Calculated properties

Crystal, System, Method, Remark, Hf 4f7/2 XPS binding energy referred to the vacuum level of the surface before adsorption and calibrated to a single measured peak [eV]
amorphous HfO2 with 6.7 OH groups/nm², "Hf atom (bonded to 4 Cl, and to 2 O of the surface) of intact adsorbed HfCl4, surface coverage 0.84 nm⁻²", PBEsol ΔSCF on r2SCAN+rVV10 geometries, "its lab check passed, but had no case like this; one small patch, and a learned potential made the glass; its calibration, in a metal, may not carry over; less sure for a transition metal in a compound", 21.31
amorphous SiO2 with a surface Si-CH3 density of 4.1 nm⁻², "Hf atom (bonded to 4 I, and to 2 O of the surface) of intact adsorbed HfI4, surface coverage 0.69 nm⁻²", HSE06 ΔSCF on r2SCAN+rVV10 geometries, "its lab check passed, but had no case like this; one small patch, and a learned potential made the glass; its calibration, in a metal, may not carry over; at best metastable, as a reacted form is lower; less sure for a transition metal in a compound", 21.86